Simulation summary

NbNiSn (F-43m) by r2SCAN-L => calculated band gap 0.0 eV
LaRhPdSbAs, (100) thin film, ca. 9 Å thick, in the ordered crystal's own setting, outermost Rh sites occupied by Cu by HSE06 => calculated band gap 0.0 eV
La3NiSn (P6_3/mmc), (10-10) surface plane, 19.2 Å thick layer by PBEsol => calculated band gap 0.0 eV
Mn2As (F-43m), (110) surface plane, 7.7 Å thick layer by PBEsol+DMFT => calculated band gap 0.0 eV
Sc6Cd5Si (Cmmm) by PBEsol => calculated band gap 0.0 eV
TaMo6 (I4/mmm) by HISS => calculated band gap 0.0 eV
WRh2Co (Ama2), (010) surface plane, 9.2 Å thick layer by r²SCAN => calculated band gap 0.0 eV
Ca3La4 (I4/mmm), (101) surface, 7.4 Å film by PBEsol => calculated band gap 0.0 eV
Ti3CN2 (P4/nmm), (100) surface plane, 9.0 Å thick layer by HSE12s => calculated band gap 0.0 eV
Cs7RbAs2I2 (Pm) by HSE06 => calculated band gap 0.3 eV
LaTa2Ru3 (P4/mmm), (110) surface, 4.4 Å film by r²SCAN => calculated band gap 0.0 eV
YVSe4 (I4_1/a) by HSE06 => calculated band gap 0.9 eV